At the HSE06 level, GeSi$_{2}$ in P3m1 shows a theoretical energy gap of 0.7 eV.
According to PBE, YTaBr$_{2}$Cl$_{6}$ in P1 (+1% uniaxial strain along [001], other dimensions held) has a theoretical energy gap of 1.6 eV.